Q: What does r²SCAN+rVV10 give for cubic CaMgPdSn (F-43m, No. 216)?
A: The net magnetic moment is 0.00 μB per atom.

Task: estimate the r²SCAN+rVV10 result for rhombohedral Mg2Ga2TeSeBr4 (R3m, No. 160).
Answer: net magnetic moment 0.00 μB per atom

Task: estimate the r²SCAN+rVV10 result for CsRb2TlNd4Te8 (C2/m) (remark: 4f moments left out).
Answer: net magnetic moment 0.00 μB per atom

Task: estimate the r²SCAN+rVV10 result for rhombohedral Bi4NiTe3 (R3m, No. 160).
Answer: net magnetic moment 0.00 μB per atom

Task: estimate the r²SCAN result for rhombohedral LiBa3CeMgCd4As7 (R3m, No. 160).
Answer: net magnetic moment 0.00 μB per atom

Task: estimate the r²SCAN result for trigonal NaNi6O12 (P-31m, No. 162) (remark: the magnetic order is undecided).
Answer: net magnetic moment 0.05 μB per atom

Task: estimate the r²SCAN+rVV10 result for Y15Bi4Mg5AsSe15 (Pmm2).
Answer: net magnetic moment 0.00 μB per atom

Task: estimate the r²SCAN result for SrCaCoN2 (C2/m).
Answer: net magnetic moment 0.00 μB per atom

Task: estimate the r²SCAN+rVV10 result for orthorhombic KTlSe (Pbcm, No. 57).
Answer: net magnetic moment 0.00 μB per atom

Task: estimate the r²SCAN result for tetragonal InNbO2F (P4mm, No. 99).
Answer: net magnetic moment 0.00 μB per atom

Task: estimate the revTPSS result for tetragonal La3NiIr2P3 (I41md, No. 109).
Answer: net magnetic moment 0.00 μB per atom

Q: What does HSE06 give for rhombohedral Pb2FeRuO6 (R3, No. 146)?
A: The net magnetic moment is 0.00 μB per atom.